DFT results

HSE06+BSE run on trigonal Ca₃Ga₃Si₂SbO₁₄ (P321), (0001) in-plane biaxial strain of +3% finished: binding energy of the lowest direct exciton = 0.788 eV, energy of the lowest bright exciton = 4.562 eV, refractive index at 589 nm with excitons = 1.847
HSE06+BSE run on tetragonal Lu₂MoO₆ (I4̄2m) (remark: doubtful) finished: binding energy of the lowest direct exciton = 1.592 eV, energy of the lowest bright exciton = 4.269 eV, refractive index at 589 nm with excitons = 2.051